Computed values

| Crystal | Case | Functional | Remark | Ir vacancy formation energy [eV] | Formation energy E_f of the Ir self-interstitial defect [eV] |
|---|---|---|---|---|---|
| intergranular self-diffusion in fcc iridium along the (114)[1-10] symmetric tilt boundary (Σ = 9) | - | RPBE | the same calculation in r2SCAN missed its lab check | 1.12 | 2.14 |
| Ir self-diffusion along the coincidence interface of Ir(111) with two sheets of graphene | matched at 13:16 surface cells, rotated by 13.9°, graphene strained by -0.5% and -0.5% | rev-vdW-DF2 | the same calculation in r2SCAN missed its lab check; an idealized interface | 1.26 | 1.05 |